Simulation summary

Q: What does DFT (r2SCAN) give for an In atom (bonded to 6 O; 2.66 Å from the defect) at interstitial H (charge +1; as a hydroxyl; nearest metals Zn at 2.4 Å, Zn at 2.4 Å, Zn at 2.5 Å, In at 2.7 Å and Zn at 2.8 Å) in amorphous mixed oxide of indium, gallium and zinc in the atomic proportions 1:1:2 (remark: such values missed their lab check, which had only other elements; a learned potential made the glass; includes a lasting rearrangement of the glass)?
A: The C_Q(¹¹⁵In) is -250 MHz and the quadrupolar asymmetry parameter η<sub>Q</sub> is 0.52.

Task: estimate the DD-RSH-CAM result for the Fe<sub>Bi</sub> defect in rhombohedral Bi<sub>2</sub>Te<sub>3</sub> (R-3m) (remark: this charge state isn't settled).
Answer: nearest-neighbour Fe–Te distance, charge state -1 2.90 Å and Fe dopant offset from the lattice site at q = -1 0.11 Å

Q: What does DFT (LDA) give for a two-layer SnSSe on SnS<sub>2</sub> heterostructure in the AbC BaC stacking, with Se-Sn-S sequence from the bottom in the top layer (sites lettered from the bottom, anions in capitals, strained to a common lattice) (remark: not checked against measurements)?
A: The relative stacking energy (AbC AcB set to zero) is 4.51 meV per unit cell, the vdW gap d<sub>vdW</sub> (atomic plane to atomic plane) is 2.839 Å, the potential step (top vacuum minus bottom vacuum) is -214.3 mV, the interlayer shear mode of rigid layers is 20.7 1/cm and the interlayer breathing frequency ω<sub>LB</sub> in the rigid-layer model is 33.6 1/cm.

Task: estimate the PBEsol on HSE06 geometries result for the Nb<sub>Si</sub> defect in β-Si<sub>3</sub>N<sub>4</sub> (charge -1, spin 1, about Cs symmetry, nucleus: Nb with 5 N at 1.96 to 2.60 Å, part of the defect and with the most spin) (remark: transition-metal guests' couplings missed their lab check; much of the isotropic part may be the PAW potential's error; the PAW potential put a test molecule's isotropic part far off; the orbital term is left out, and may be large).
Answer: isotropic part of the ⁹³Nb hyperfine tensor -100 MHz

Task: estimate the LAK on r2SCAN geometries result for an O atom (bonded to 1 In, 2 Ga and 1 Zn; 2.79 Å from the defect) at an O vacancy with one H 4.2 Å away (charge -1; as H on metal; the missing O was bonded to 2 In and 2 Ga; the metals nearest to the vacant site are In at 1.6 Å, Zn at 1.8 Å, Ga at 1.9 Å, Ga at 3.1 Å and Ga at 3.6 Å) in amorphous mixed oxide of indium, gallium and zinc in the atomic proportions 2:3:1 (remark: such values missed their lab check; a learned potential made the glass; it may ionize in a larger cell; metals trap two of the electrons, and in HSE06 such forms are almost never as stable as charge +1).
Answer: ¹⁷O quadrupole coupling C_Q (eQV_zz/h) -2.98 MHz

Q: What does TASK give for an N vacancy near the interface of Si3N4 on GaN(1-100) (4.1 Å into the amorphous Si3N4 from interface 2, at a site bonded to 3 Si) (remark: one site in one model; the same calculation in HSE06 missed its lab check)?
A: The effective U for charge state 0 is -0.21 eV.

Q: What does hybrid DFT (HSE06) give for hydrogen interstitial near the heterointerface of an amorphous Al<sub>2</sub>O<sub>3</sub> film on amorphous Si<sub>3</sub>N<sub>4</sub> (3.8 Å into the amorphous Si3N4 from interface 2, bonded to 1 N at charge +1, bonded to 1 Si at charge -1) (remark: one site in one model; shallow levels aren't counted; its depth differs with its charge)?
A: The preferred charge state for a Fermi level at the valence band top of amorphous Si<sub>3</sub>N<sub>4</sub> is 1 e and the most stable charge state when E<sub>F</sub> lies at the CBM of a-Si<sub>3</sub>N<sub>4</sub> is -1 e.

Task: estimate the hybrid DFT (HSE06) result for Li<sub>Mg</sub>–Li<sub>Mg</sub> in Mg1 O1 (Fm-3m) (in its lowest form at each charge) (remark: the supercell may bias an open shell's anisotropy; not checked against measurements).
Answer: minimum principal component of the elastic dipole tensor, charge state -1, Fermi level at the valence band maximum (positive for expansion) -2.1 eV, median eigenvalue of P<sub>ij</sub> for q = -1 and E<sub>F</sub> = E<sub>v</sub> (positive = lattice expansion) 0.8 eV and P<sub>1</sub> in the -1 charge state for E<sub>F</sub> = E<sub>v</sub> (elastic dipole principal values ordered P<sub>1</sub> ≥ P<sub>2</sub> ≥ P<sub>3</sub>, positive for dilatation of the crystal) 3.7 eV

Task: estimate the DD-PBE0 on HSE06 geometries result for Ga<sub>As</sub>–Te<sub>As</sub> in zincblende GaAs (charge 0, spin 1/2, about Cs symmetry, nucleus: Ga with 3 As at 2.45 to 2.47 Å and 1 Ga at 2.56 Å, 2.56 Å from the atom with the most spin).
Answer: net unpaired spin inside the atomic Voronoi polyhedron 0.200 electrons

Task: estimate the DFT (r2SCAN) result for an O atom (bonded to 4 In; 3.35 Å from the defect) at an O vacancy (charge 0; the missing O was bonded to 3 In and 1 Ga; nearest metals Ga at 1.7 Å, In at 1.9 Å, In at 2.4 Å, In at 2.9 Å and In at 3.5 Å) in amorphous In-Ga-Zn oxide (In:Ga:Zn = 10:1:1) (remark: not checked against measurements; a learned potential made the glass; with the core hole its sign may differ).
Answer: O 1s binding energy shift in the initial-state approximation, relative to the O mean in the pristine film 0.35 eV and O 1s BE shift (initial state only, same atom, defective minus pristine) 0.03 eV

Task: estimate the r2SCAN on r2SCAN+rVV10 geometries result for a substrate-free ZrO<sub>2</sub> film with a thickness of 6 cation layers, cut parallel to the (001) plane of the polar Pca21 crystal (polar axis c, with 1 HCl taken up on each face per 27 Å² cell, faces named by its polarization as cut) (remark: not checked against measurements; the film left that phase as it relaxed, and what it became depends on the search; sensitive to the arrangement of H).
Answer: vacuum level of the positively polarized surface relative to the negatively polarized surface 0.85 eV

Q: What does RPBE//rev-vdW-DF2 give for OH(ads) on Rh(211) with an initial EtCp coverage of 1.7 per nm² (1.78 nm² cell) (remark: the same calculation in rev-vdW-DF2 missed its lab check on clean surfaces)?
A: The formation energy referenced to gas-phase H<sub>2</sub>O and H<sub>2</sub> is -0.18 eV.

Q: What does LAK on r2SCAN geometries give for a Zn atom (bonded to 4 O at 1.96 to 2.17 Å) in amorphous In-Ga-Zn oxide (In:Ga:Zn = 1:2:1) (defect-free, quenched sample 5) (remark: such values missed their lab check; a learned potential made the glass)?
A: The ⁶⁷Zn quadrupolar coupling constant C_Q is -21.2 MHz.

Q: What does transition-state theory on HSE06-D3(BJ)//r2SCAN+rVV10 give for the etch step (*Si)GeH2(OH) + H(g) → *Si• + GeH3(OH)(g) (H• breaking the last Ge-Si back bond, from the Ge side) on Si(111) with a monolayer of H (one on each outermost Si atom) (1.15 nm² cell) (remark: this method missed its lab check on barriers; a lower path may exist; for an etchant aimed at that atom, though a free one may go elsewhere; semilocal DFT tends to lower or remove radicals' barriers)?
A: The log10 of the forward rate per vacant site (s⁻¹) from the gas at a reactant partial pressure of 1 Torr and 25 °C is 2.6, the log10 of the forward rate per vacant site (s⁻¹) from the gas at a reactant partial pressure of 1 Torr and 250 °C is 3.8 and the log10 of the forward rate per vacant site (s⁻¹) from the gas at a reactant partial pressure of 1 Torr and 600 °C is 4.4.

Task: estimate the DFT (r2SCAN) result for the Re<sub>i</sub> defect in Al1 N1 Ti2 (P6<sub>3</sub>/mmc).
Answer: μ(Re) 0 μB, Ω<sub>rel</sub> 13.1 Å^3, closest Re-Al contact 2.33 Å and closest Re-Ti contact 2.59 Å

Q: What does HSE06//r2SCAN+rVV10 give for initially bare m-WO<sub>3</sub>(001) after substitution of 3.7 O/nm² by 2 Cl per O removed (1.08 nm² cell)?
A: The shift of the vacuum level from the unmodified surface, relative to the potential deep in the slab is 0.43 eV.